Calculated properties

| compound | symmetry | system | functional | remark | result |
|---|---|---|---|---|---|
| CsZnTl4 | #63 | - | RPBE | relaxed again to a c axis 16% longer than its try's | adsorption energy of CO by RPBE -0.10 eV |
| half-Heusler LiMgSb | - | - | r2SCAN | - | shear modulus 29.5 GPa; Young's modulus 70.8 GPa |
| ScRu2Sn | Fm-3m | - | r²SCAN+rVV10 | - | density 9.44 g/cm³; energy above competing phases -35 meV/atom; cohesive energy 5.82 eV/atom; states at Fermi level 0.90 per eV per atom |
| Sr4Al2O6(O2) | #14 | - | r2SCAN | - | bulk modulus 81 GPa |
| Cd4TeSe2S | #121 | - | HSE06 | - | theoretical least direct gap 1.51 eV; theoretical band gap with spin-orbit coupling 1.37 eV; density 5.40 g/cm³; energy above competing phases 13 meV/atom |
| RuSi15C16 | #217 | - | r2SCAN | - | formation energy -0.18 eV/atom |
| LaGaSe2 | #26 | - | HSE06+D3 | - | theoretical band gap 0.76 eV |
| TaNb4Sb4 | I4/m | (110) surface | r2SCAN | - | surface energy 0.75 J/m2 |
| SrSiTeO6 | #149 | (10-12) face | r²SCAN+rVV10 | may be polar | surface energy 1.27 J/m2 |
| wurtzite-derived Mg2SbN3 | - | - | DD-r²SCANH with spin-orbit coupling | - | theoretical band gap 3.33 eV |
| ScRh2Al | #225 | - | r2SCAN | - | density 7.80 g/cm³; cohesive energy 5.79 eV/atom; states at Fermi level 0.117 per eV per atom |
| Zr2Se | #58 | (1 0 0) face | r²SCAN+rVV10 | - | work function 3.92 eV |